First-principles data

Formula & Case & Method & Remark & log10 of the site-normalised net rate (s⁻¹) at 250 °C, parallel reactions not considered & log10 of the site-normalised net rate (s⁻¹) at 400 °C, parallel reactions not considered & log10 of the site-normalised net rate (s⁻¹) at 550 °C, parallel reactions not considered \\
\hline
dried amorphous SiO2, with strained, exposed Si and 1.4 free OH per nm² & reaction MoCl5 → MoCl4* + Cl* at a full inhibitor layer of aniline (bound by aniline → C6H6N* + H*; 1.4 per nm²), 1.45 nm² cell, gas at 10 Pa & transition-state theory on rev-vdW-DF2//r2SCAN+rVV10 & not checked against measurements; one patch of a glass that a learned potential made; the product can fall back, so it assumes a further step that takes 1 s; the slab has a lower form; with estimated vibrations & -7.9 & -9.1 & -9.9 \\